Simulation summary

With DFT (PBEsol), we obtain for Cs2ScBiTe4 (P2/m) a shear modulus (Hill average) of 16.61 GPa, a Young's modulus (Hill average) of 42.00 GPa, a highest zone-centre vibration of the computed cell of 196.1 cm⁻¹, a Poisson's ratio (Hill average) of 0.264, a longitudinal speed of sound in a polycrystal of 3.003 km/s and a transverse speed of sound in a polycrystal of 1.700 km/s.
With DFT (PBEsol), we obtain for Cs2K2OIBr (I4mm) a shear modulus (Hill average) of 5.42 GPa, a Young's modulus (Hill average) of 14.13 GPa, an elastic constant C11 of 29.17 GPa, an elastic constant C12 of 10.62 GPa and an elastic constant C13 of 3.79 GPa.
With PET-OMat-S (machine-learned potential), we obtain for Ti6Mn3TlCd2 (Cmmm) a shear modulus (Hill average) of 37.15 GPa, a Young's modulus (Hill average) of 100.2 GPa, a Poisson's ratio (Hill average) of 0.348, a longitudinal speed of sound in a polycrystal of 4.613 km/s, a transverse speed of sound in a polycrystal of 2.228 km/s and an elastic Debye temperature of 294.1 K.
With PET-OMat-S (machine-learned potential), we obtain for CaSn2 (P-3m1) a shear modulus (Hill average) of 15.14 GPa, a Young's modulus (Hill average) of 40.58 GPa, an elastic constant C11 of 75.79 GPa, an elastic constant C12 of 36.49 GPa, an elastic constant C13 of 35.71 GPa and an elastic constant C33 of 39.84 GPa.